First-principles data

Calculations on an In atom (bonded to 5 O; to 4 O without the defect; 3.01 Å from the defect) at interstitial H (charge -1; as a hydroxyl; nearest metals Zn at 2.3 Å, Zn at 2.4 Å, Ga at 3.0 Å, In at 3.0 Å and Zn at 3.0 Å) in low-density a-InGaZnO₄ model with ρ = 5.53 g·cm⁻³ with r2SCAN meta-GGA (remark: such values missed their lab check, which had only other elements; a learned potential made the glass; metals trap two of the electrons, and in HSE06 such forms are almost never as stable as charge +1; includes a lasting rearrangement of the glass) yield an indium-115 quadrupolar coupling C_Q of 202 MHz and an asymmetry parameter of the nuclear quadrupole interaction of 0.63.